Calculated properties

Q: What does DFT (r2SCAN) give for wurtzite-derived N₂SiZn (at a pressure of 5 GPa)?
A: The calculated density is 5.019 g/cm3, the average nearest-neighbor distance is 1.800 Å and the minimum Zn–neighbor distance d_min is 2.011 Å.

Task: estimate the MACE-MPA-0 (machine-learned potential) result for LaRu2Ge2 (space group I4/mmm) (+2% biaxial strain in the (110) plane, other dimensions held).
Answer: frequency of the lowest Γ-point optical mode (negative values denote imaginary frequencies) 67.81 cm^-1

Q: What does revTPSS give for TiTaNbC3 (space group P-3m1) (P-3m1 order with 33% unlike pairs) (remark: doubtful: it includes the strain energy of another functional's geometry)?
A: The formation energy per atom is -0.85 eV atom⁻¹.

Task: estimate the SevenNet-0+D3(BJ) (machine-learned potential) result for NaGaO2 (space group Pna21).
Answer: bulk modulus K 75 GPa

Task: estimate the PET-OMAD-S+D3(BJ) (machine-learned potential) result for As₂Ga₅P₂Sb (space group Cm, no. 8) (+2% (001) biaxial strain).
Answer: total energy per atom referenced to zero strain 6.484 meV/atom and direction-averaged in-plane stress σip (positive for tension) 2.319 GPa

Task: estimate the rev-vdW-DF2 result for Ge₂Sc₂Te₅ (space group P3̄m1, no. 164) (-1.2% (0001) biaxial strain).
Answer: cell length a 4.119 Å, c-axis length 17.20 Å, calculated density 5.735 g/cm3, average nearest-neighbor distance 2.905 Å, smallest first-neighbour distance of tellurium 2.834 Å and maximum first-shell Te–neighbour separation r_max 3.052 Å

Task: estimate the TPSS result for Ga₅InN₆ (space group P3m1, no. 156).
Answer: average volume per atom 12.3 Å^3/atom

Task: estimate the DFT-PBE result for CSi₁₁ (space group Cm, no. 8).
Answer: average distance from the C site to its 4 nearest neighbors 2.057 Å